Calculated properties

We ran harmonic transition-state theory on RPBE//rev-vdW-DF2 on the reaction Ti(CH3)Cl3* → Ti(CH2)Cl3* + H* on Al-terminated Al3Ti(110) precovered with 5.7 C2H5 per nm² (1.4 nm² cell) (remark: an adsorbed state may be short-lived; the layer rearranges into a higher form than its reference, and a lower one may exist; a lower path may have been missed; may be too fast, as any rise to the separated fragments isn't counted; the reactant is unbound in this method, so this means little) and found that its log10 of the forward rate constant in s⁻¹ (200 °C) is -22.3, its log10 of the forward rate constant in s⁻¹ (300 °C) is -16.3 and its log10 of the forward rate constant in s⁻¹ (400 °C) is -12.1.

We ran LAK on r2SCAN geometries on an O atom (bonded to 3 In and 1 Ga; 2.52 Å from the defect) at an O vacancy holding two H (charge 0; as two H on metals; the missing O was bonded to 2 In and 1 Ga; nearest metals In at 1.8 Å, In at 2.1 Å, Ga at 2.9 Å, In at 3.2 Å and In at 3.5 Å) in amorphous In-Ga-Zn oxide (In:Ga:Zn = 10:1:1) (remark: such values missed their lab check; a learned potential made the glass) and found that its quadrupole coupling C_Q of ¹⁷O is -3.10 MHz.

We ran a mean-field microkinetic model on r2SCAN+rVV10//rev-vdW-DF2 (worse than guessing on published processes) on an ALD cycle of Ni(CH2CHCH2)Cp then N2H4 depositing Ni thermally on Ni(111) (doses: 10 Pa for 2 s then 100 Pa for 10 s, with 5 s purges) (remark: this model missed its lab check; the model has no sink for the precursor's carbon, so any that stays limits growth; no sign that the precursor is stable; saturation is unsure, as dense layers rebuild the surface) and found that its highest temperature of the ALD window (scanned from 50 to 400 °C) is 400 °C.

When aqueous-phase Si–C scission by OH⁻ in the SiF3-CH2CH2SiH3 cluster model of SiC or SiCO (3 additional explicit water molecules, 1 M etchant, associative pathway, not the lowest path found) is calculated with ωB97M-V/SMD//B3LYP-D4 (remark: this method missed its lab check; rough, as a constrained structure stands in for a saddle), the Gibbs energy barrier at 25 °C (largest rise from the reactants or any minimum reached first) is 147.7 kJ/mol.

We ran rev-vdW-DF2 on a layer of atomic O on the stepped Ir(211) surface (15.1 O atoms/nm²) (remark: this method missed its lab check on pure metals) and found that its mean adsorption energy per O atom (O taken from gaseous H2O minus H2, negative if exothermic) is 0.98 eV.

We ran rev-vdW-DF2 on MoO2Br2 on Si-terminated Mo3Si(110) with 8.9 preadsorbed Si atoms per nm² (1.35 nm² of surface per periodic cell) and found that its shortest bond from adsorbate Mo to surface Si is 2.47 Å, its shortest bond from adsorbate Mo to surface Mo is 3.36 Å, its shortest bond from adsorbate Br to surface Mo is 2.86 Å, its shortest bond from adsorbate O to surface Si is 1.65 Å, its longest Mo-Br bond length within the adsorbate is 2.56 Å and its longest Mo-O bond length within the adsorbate is 2.33 Å.

We ran LAK ΔSCF on r2SCAN geometries on an O atom (bonded to 4 Hf at 2.03 to 2.81 Å; 3.4 Å from the defect's centre; 4.5 Å into the amorphous HfO2 from the electrode's outer plane) at N on O's site (1.6 Å into the amorphous HfO2 from the electrode's outer plane) in a stack of amorphous HfO2 layer between (001)-oriented Ti3AlC electrodes (remark: atoms' shifts narrowly missed their lab check; one small model of the interface; the stack's own moments are left out; the shift's zero is unsure by a few tenths of an eV) and found that its core-level O 1s binding-energy shift (relative to the mean line 3 to 5.5 Å from the metal in the amorphous HfO2 without the defect) is -0.52 eV.

We ran r2SCAN on r2SCAN+rVV10 geometries on HfS2:N (space group P-3m1) with N substituting 5.56% of S, [N_S] = 1.7×10²¹ cm⁻³ (layered bulk crystal, periodic neutral dopants, pristine r2SCAN+rVV10 cell, no SOC) (remark: not checked against measurements) and found that its shift of the valence band edge on doping (aligned at the host's cores) is -0.032 eV, its spectral weight kept by the valence band edge is 93 %, its share of the valence band edge on N is 0.5 %, its shift of the conduction band edge on doping (aligned at the host's cores) is 0.233 eV, its spectral weight kept by the conduction band edge is 85 % and its share of the conduction band edge on N is 0.8 %.